ZnGaF₅ (#71), +3% strain applied along the [100] axis by PBEsol -> electron effective mass 0.42 m_e